[B3LYP-D4/C-PCM with 12 explicit outer waters] Ni(C3H3NS)(H2O)5²⁺ (aq), octahedral, triplet, ligand bound by 1 ring N; ligand, in any protonation state: thiazole: Ni–N(ligand ring) bond length (mean) = 2.077 Å, average Ni–OH₂ bond length = 2.116 Å, number of H-bonds donated by the solute to the outer waters = 10, number of HOH···solute hydrogen bonds from the outer waters = 4
[B3LYP-D4/C-PCM with 12 explicit outer waters] Ni(C3H4N2)2(H2O)4²⁺ (aq), octahedral, triplet, ligand bound by 2 ring N, protonated at ring N ×2; ligand, in any protonation state: pyrazole: Ni–N(ligand ring) bond length (mean) = 2.069 Å, average Ni–OH₂ bond length = 2.133 Å, number of H-bonds donated by the solute to the outer waters = 10, number of HOH···solute hydrogen bonds from the outer waters = 3
[B3LYP-D4/C-PCM with 12 explicit outer waters] aqueous-phase [Ni(CH2N5)(OH)(H2O)4], octahedral, triplet, ligand bound by 1 ring N; ligand, in any protonation state: 5-aminotetrazolate: Ni–N(ligand ring) bond length (mean) = 2.084 Å, average nickel–hydroxide bond distance = 2.034 Å, average Ni–OH₂ bond length = 2.138 Å, number of H-bonds donated by the solute to the outer waters = 7, number of HOH···solute hydrogen bonds from the outer waters = 8
[B3LYP-D4/C-PCM with 12 explicit outer waters] Ni(C3H4N2)(H2O)5²⁺ (aq), octahedral, triplet, ligand bound by 1 ring N, protonated at ring N; ligand, in any protonation state: pyrazole: Ni–N(ligand ring) bond length (mean) = 2.055 Å, average Ni–OH₂ bond length = 2.107 Å, number of H-bonds donated by the solute to the outer waters = 10, number of HOH···solute hydrogen bonds from the outer waters = 3
[B3LYP-D4/C-PCM with 12 explicit outer waters] aqueous [Ni(C3H4N2)(OH)(H2O)4]⁺ ion, octahedral, triplet, ligand bound by 1 ring N, protonated at ring N; ligand, in any protonation state: imidazole: Ni–N(ligand ring) bond length (mean) = 2.061 Å, average nickel–hydroxide bond distance = 2.047 Å, average Ni–OH₂ bond length = 2.147 Å, number of H-bonds donated by the solute to the outer waters = 8, number of HOH···solute hydrogen bonds from the outer waters = 4